Computed values

| Crystal | System | Theory | Greatest force pulling the Br back [eV/Å] | Rise of the Br at the greatest force [Å] | Angle of its flight from the normal (as the Br comes clear) [degrees] | Kinetic energy of its lateral motion (as the Br comes clear) [eV] | Kinetic energy of the slab (as the Br comes clear) [eV] | Largest displacement in the slab (as the Br comes clear) [Å] |
|---|---|---|---|---|---|---|---|---|
| rearranged form of bare monoclinic HfO2(001), then modified (O replaced by 2 Br: 0.9 per nm²) | recoil ejection of Br from the surface, kick along the outward normal to the Br atom, which has 3 Br-Hf bonds to the surface and lies 0.69 Å below the highest atom, 1.06 nm² cell at 0 K, one trajectory after a recoil of 6.328 eV | r2SCAN molecular dynamics | 2.22 | 1.10 | 10 | 0.03 | 0.16 | 0.22 |